Simulation summary

According to r2SCAN+U+rVV10, monoclinic KCuHgCl5 [C2/c, #15] has a nearest neighbours (Cu–Cl) of 2.25 Å, a nearest neighbours (Hg–Cl) of 2.51 Å and a nearest neighbours (K–Cl) of 3.14 Å. At the r2SCAN level, orthorhombic Pt2TiAl [Pmmn, #59] shows an energy of formation of -1.05 eV per atom. According to r2SCAN+rVV10, triclinic C12H12Cl2CuN2O10 [P-1, #2] has a magnetisation of 0.030 T. According to r2SCAN+U, KSrMoF6 [P-31c] has an electrons per atom (filled shells, K 3p) of 6.0, a band centre from the valence band top (filled shells, K 3p) of -11.84 eV, an electrons per atom (filled shells, Mo 4d) of 3.8, a band centre from the valence band top (filled shells, Mo 4d) of -2.36 eV, an electrons per atom (filled shells, F 2p) of 5.7 and a band centre from the valence band top (filled shells, F 2p) of -4.05 eV. According to r2SCAN, rhombohedral Rh2AgSn4 [R-3m, #166] has an electrons per atom (filled shells, Sn 5p) of 2.5 and a band centre from the Fermi level (filled shells, Sn 5p) of -3.30 eV. At the r2SCAN level, cubic TaNbWMo [F-43m, #216] shows a bulk modulus of 241 GPa. According to r2SCAN+rVV10, monoclinic RbK3Pa2Se6 [C2/m, #12] has a net moment of 0.00 μB per atom. According to r2SCAN+rVV10, Y2ZnSe4 [Fd-3m] has an electrons per atom (filled shells, Y 4d) of 1.8, an electrons per atom (filled shells, Zn 3d) of 10, a band centre from the valence band top (filled shells, Zn 3d) of -6.50 eV, an electrons per atom (filled shells, Se 4p) of 4.8 and a band centre from the valence band top (filled shells, Se 4p) of -1.94 eV.